First-principles data

PBEsol predicts that NbMo7 [P4/mmm] (at 5 GPa) has a density of states within about 0.2 eV of the Fermi energy of 0.540 states/eV per atom.
LDA+U predicts that ScP [P63/mmc] has a density of states within about 0.2 eV of the Fermi energy of 0.183 states/eV per atom and an avg. Fermi velocity v<sub>F</sub> of 5.013 10⁵ m/s.
AM05 predicts that SnCuPd<sub>2</sub> [Fm-3m, #225] has a density of states within about 0.2 eV of the Fermi energy of 0.378 states/eV per atom and an avg. Fermi velocity v<sub>F</sub> of 9.286 10⁵ m/s.
AM05 predicts that Nb<sub>2</sub>C [P-3m1, #164] (+1.5% biaxial strain in the (10-10) plane) has a density of states within about 0.2 eV of the Fermi energy of 0.427 states/eV per atom, an avg. Fermi velocity v<sub>F</sub> of 3.993 10⁵ m/s, a strain-induced change in total energy of 4.385 meV per atom and an average in-plane stress (tensile positive) of 4.668 GPa.
BLYP predicts that Ba<sub>3</sub>Ge<sub>2</sub>Si<sub>2</sub> [Immm, #71] (+2.25% biaxial strain in the (001) plane) has a density of states within about 0.2 eV of the Fermi energy of 0.563 states/eV per atom.
PBEsol predicts that PbHfMg<sub>2</sub> [P4/mmm, #123] (+2.25% shear strain between [100] and [001]) has a density of states within about 0.2 eV of the Fermi energy of 0.456 states/eV per atom, an avg. Fermi velocity v<sub>F</sub> of 5.946 10⁵ m/s, a strain-induced change in total energy of 1.723 meV per atom and a shear stress τ of 1.119 GPa.
r2SCAN predicts that SnInSb [P6<sub>3</sub>mc, #186] has a density of states within about 0.2 eV of the Fermi energy of 0.381 states/eV per atom.
TPSS gives Zr<sub>2</sub>Hf<sub>2</sub>CN<sub>3</sub> [P3m1, #156] a density of states within about 0.2 eV of the Fermi energy of 0.258 states/eV per atom.
HSE03 gives Al<sub>3</sub>Pd<sub>2</sub>Hf<sub>3</sub> [P-62m, #189] (on the lattice of Hf3Pd2In3) a density of states within about 0.2 eV of the Fermi energy of 0.487 states/eV per atom.
PBEsol predicts that Mg5Cd3 [Cmmm] has a density of states within about 0.2 eV of the Fermi energy of 0.367 states/eV per atom.
optB88-vdW predicts that Al<sub>3</sub>Ta<sub>2</sub> [Cmcm, #63] (at 20 GPa) has a density of states within about 0.2 eV of the Fermi energy of 0.525 states/eV per atom.
PBEsol predicts that Ni<sub>3</sub>Ru<sub>3</sub>Ge<sub>2</sub>Si<sub>2</sub> [Cm, #8] has a density of states within about 0.2 eV of the Fermi energy of 0.690 states/eV per atom.
LDA gives SbGaH<sub>6</sub> [Fm-3m, #225] a density of states within about 0.2 eV of the Fermi energy of 0.108 states/eV per atom.
mBEEF predicts that GaNbZr [I4/mmm, #139] has a density of states within about 0.2 eV of the Fermi energy of 0.822 states/eV per atom.
HSE06+D3(BJ) gives TiSnTaS6 [P3m1] (on the lattice of TiSnTaSe6) a density of states within about 0.2 eV of the Fermi energy of 0.287 states/eV per atom.
vdW-DF-cx predicts that HfTi3Si4 [Pmmm] has a density of states within about 0.2 eV of the Fermi energy of 0.566 states/eV per atom.